Computed values

## (1 0 0)-oriented SrPd$_2$ZnAl surface (I$\bar{4}$m2, No. 119), 4.2 Å thick film
rev-vdW-DF2 results
workfunction: 3.59 eV

## YB (Cmcm), (100) surface, 5.3 Å film
r2SCAN+D3(BJ) results
workfunction: 3.69 eV